PW91 run on K4ZnP2 [R-3m] (remark: doubtful: it includes the strain energy of another functional's geometry) finished: formation energy per atom = -0.44 eV/atom
PBEsol run on orthorhombic IrAgSi2 [Pmn2_1], neutral Si self-interstitial (Si_i), 32-atom host supercell finished: displacement d_max of the most displaced host atom = 1.251 Å
PET-OMat-S (machine-learned potential) run on cubic CaCd3 (111) [Pm-3m], d_slab = 7.9 Å finished: γ_surf = 0.41 J m-2
MACE-MPA-0 (machine-learned potential) run on orthorhombic ZrPtSi2 [Pmn2_1], neutral missing Si atom (VSi) (next to 4 Pt, 3 Si and 3 Zr), 32-site supercell, all Δμ = 0 relative to the elemental phases finished: formation energy E_f = 0.04 eV
LDA run on rhombohedral GaBNSb (11-20) [R3m], d_slab = 7.0 Å (remark: doubtful: it includes the strain energy of another functional's geometry) finished: γ_surf = 0.62 J m-2
HSEsol run on rhombohedral ordered Ga0.2Al0.8Sb (11-20) [R3m], d_slab = 8.7 Å finished: ionization potential (IP) = 5.28 eV
PBE+D3(BJ) run on trigonal HfZrTiSe6 [P312], 2D sheet, 1 layer thick finished: CBM depth below vacuum = 5.23 eV
r²SCAN+rVV10 run on tetragonal VTaO4 (100) [I-4m2], d_slab = 3.9 Å finished: largest local spin magnetic moment μ_spin = 1.759 Bohr magnetons